Calculated properties

reaction chd* → cyclo[CH2CHCHCHCHCH]* + H* on Rh(111) precovered with 1.9 (Cp) per nm², 1.57 nm² cell, chd: 1,3-cyclohexadiene
functional: optB88-vdW//rev-vdW-DF2
remark: the same calculation in rev-vdW-DF2 missed its lab check on clean surfaces' barriers; any barrier to entering the layer is left out
E_a,app (from the gas-phase reactant): -1.66 eV

(CH3)2NNH2* dissociation to N(CH3)2* + NH2* on Mo(110) with 2.3 acac/nm² preadsorbed, 1.75 nm² cell, acac: acetylacetonate
functional: RPBE//rev-vdW-DF2
remark: the layer has a lower arrangement that the search missed; any barrier to entering the layer is left out
E_a,app (from the gas-phase reactant): 1.08 eV

the reaction chd* → cyclo[CH2CHCHCHCHCH]* + H* on Ir(111) precovered with 2.5 Me-amd per nm², 1.61 nm² cell, Me-amd: N,N'-dimethylacetamidinate, chd: 1,3-cyclohexadiene
functional: r2SCAN+rVV10//rev-vdW-DF2
remark: the same calculation in rev-vdW-DF2 missed its lab check on clean surfaces' barriers; any barrier to entering the layer is left out
E_a,app (from the gas-phase reactant): -1.40 eV

reaction Ru(dmbd)(CO)3* → Ru(dmbd)(CO)2* + CO* on Ru(10-15) precovered with 11.8 H per nm², 1.69 nm² cell, dmbd: 2,3-dimethylbutadiene
functional: RPBE//rev-vdW-DF2
E_a,app (from the gas-phase reactant): 0.59 eV

Si2Cl6* → 2 SiCl3* step on MoSi2(112) (tetragonal, Si-terminated) at an O precoverage of 9.7 atoms per nm², periodic surface cell of 1.24 square nanometres
functional: optB88-vdW//rev-vdW-DF2
remark: the same calculation in rev-vdW-DF2 missed its lab check on clean surfaces' barriers; the surface itself rearranges; counts from the reactant's rearranged layer; the top may be too high, as its layer is in a higher form than the reactant's; the search may have missed a lower arrangement of the layer; may include a further rebuilding of the surface; a lower path may have been missed; only an estimate, as no saddle converged
E_a,app (from the gas-phase reactant): 0.97 eV